MACE-MPA-0 (machine-learned potential) predicts that Bi2Au2K3Cs in Pm, monoclinic (remark: doubtful: it relaxed to a cell whose proportions differ from the given one's by over 8%) has an energy of formation of -0.44 eV per atom.
GGA-PBEsol predicts that BaSrMg in Imma has an energy of formation of 0.02 eV per atom.
optB88-vdW predicts that GaInY2N4 in Amm2, orthorhombic has an energy of formation of -1.10 eV per atom.
r²SCAN gives HfTiPd4Al2 in P-6m2 an energy of formation of -0.78 eV per atom.
LDA gives Zn2Hg3Se5 in R3m, rhombohedral (remark: doubtful: it includes the strain energy of another functional's geometry) an energy of formation of -0.32 eV per atom.
MACE-MPA-0 (machine-learned potential) gives YInN2 in I-42d an energy of formation of -0.69 eV per atom.
GAM gives BiSnCu in F-43m, cubic an energy of formation of 0.14 eV per atom.
LDA gives VTa2CN2 in Cm, monoclinic (remark: doubtful: it includes the strain energy of another functional's geometry) an energy of formation of -1.31 eV per atom.
HSE06 gives MnSb2 in I4/mcm an energy of formation of -0.01 eV per atom.
r2SCAN+rVV10 gives Ti3VC2Ga2 in P3m1 an energy of formation of -0.82 eV per atom.
HSE06 gives V4Au2CN in P-3m1 an energy of formation of -0.58 eV per atom.
GGA-PBEsol predicts that LuKPo2 in P6_3/mmc, hexagonal has an energy of formation of -1.03 eV per atom.
RPA@PBEsol predicts that RhV in Pmma, orthorhombic (remark: doubtful: it includes the strain energy of another functional's geometry) has an energy of formation of -0.37 eV per atom.
LDA gives AgIrTi4 in P4/mmm, tetragonal an energy of formation of -0.41 eV per atom.
r²SCAN gives GaV in Cmmm, orthorhombic an energy of formation of -0.25 eV per atom.
HSE06 gives Ti2Ni3Pd3 in C222 an energy of formation of -0.51 eV per atom.
r²SCAN gives Rh2BaAsP in I4mm, tetragonal an energy of formation of -1.03 eV per atom.
r²SCAN gives Mg5Sr in P6/mmm, hexagonal an energy of formation of -0.05 eV per atom.
rMS-RPBEl gives GaInLa2 in Fm-3m, cubic an energy of formation of -0.56 eV per atom.
MACE-MPA-0 (machine-learned potential) predicts that BiCa4TeSBr in I-4m2, tetragonal has an energy of formation of -1.58 eV per atom.
r²SCAN gives Mo2PtS3Se3 in P3m1, trigonal (remark: doubtful: it includes the strain energy of another functional's geometry) an energy of formation of -0.49 eV per atom.
r²SCAN gives In2NaCsBr4 in P2/m, monoclinic an energy of formation of -1.35 eV per atom.
WC gives NiHfZrSi3 in Amm2, orthorhombic (remark: doubtful: it includes the strain energy of another functional's geometry) an energy of formation of -0.56 eV per atom.
r²SCAN predicts that GaInAg2O4 in P-3m1, trigonal has an energy of formation of -1.28 eV per atom.